Formula & Case & Method & Remark & Passivation reaction energy (negative if exothermic) exchanging atoms with orthorhombic S8 (Fermi level at mid-gap of 4H-SiC) [eV] & Passivation reaction energy (negative if exothermic) from H2S, releasing H2 (Fermi level at mid-gap of 4H-SiC) [eV] \\
\hline
S at an O vacancy near the interface of SiO2 with the polar faces of 4H-SiC & 0.7 Å from interface 2 on the amorphous SiO2 side, C-face (000-1) 4H-SiC/SiO2 interface & HISS & one site in one model; not checked against measurements & -0.79 & -0.30 \\